freestanding (101)-oriented HfO$_{2}$ thin film 8 cation layers thick, cut from the ferroelectric orthorhombic Pca2_1 phase, c as the polar axis, biaxial strain of -3%, no adsorbates, positive and negative faces defined by the unrelaxed slab's polarization / r²SCAN+rVV10 (remark: not checked against measurements) / bulk in-plane stress parallel to the 4.86 Å cell axis at the film's strain (negative if compressive) -14.29 GPa / σ$_{yy}$ of the identically strained bulk (in-plane y ⊥ 4.86 Å lattice vector, tensile > 0) -13.89 GPa / absolute value of the bulk shear stress τ$_{xy}$ at the film's strain (x along the 4.86 Å lattice vector, z along the film normal) 0.06 GPa